DFT results

We ran DFT (r2SCAN) on Na2LiCuF6 [#14] and found that its formation energy is -2.6 eV per atom.
When YAgTe2 [#156] is calculated with r2SCAN+rVV10, the formation energy is -1.1 eV per atom.
We ran DFT (r2SCAN) on NiPt3B [#166] and found that its formation energy is -0.2 eV per atom.
When Y2BiRuO8 [#65] is calculated with DFT (r2SCAN), the formation energy is -2.2 eV per atom.
We ran r2SCAN+rVV10 on Ba3HoInS6 [R-3c] and found that its formation energy is -2.1 eV per atom.
We ran DFT (r2SCAN) on Dy2Ru3Ge5 [#72] and found that its formation energy is -0.7 eV per atom.
When Rb2NaBO3 [#5] is calculated with DFT (r2SCAN), the formation energy is -2.1 eV per atom.
We ran r2SCAN+U on AgCoPaO4 [Imma] and found that its formation energy is -2.3 eV per atom.
We ran DFT (r2SCAN) on SrLa4Zn5 [#123] and found that its formation energy is -0.3 eV per atom.
When Sr2ScGaSe5 [#36] is calculated with r2SCAN+rVV10, the formation energy is -1.8 eV per atom.
When Ti3MoZn2 [Cmmm] is calculated with DFT (r2SCAN), the formation energy is -0.2 eV per atom.
We ran DFT (r2SCAN) on Hf3InCN [P-3m1] and found that its formation energy is -1.1 eV per atom.
We ran r2SCAN+rVV10 on PrTbNBr3 [#12] and found that its formation energy is -2.1 eV per atom.
We ran r2SCAN+rVV10 on ordered TlI0.5Cl0.5 [#160] and found that its formation energy is -0.9 eV per atom.
We ran DFT (r2SCAN) on TlInMo2O8 [Pnma] and found that its formation energy is -2.0 eV per atom.
When USn2S5 [#15] is calculated with r2SCAN+rVV10, the formation energy is -0.8 eV per atom.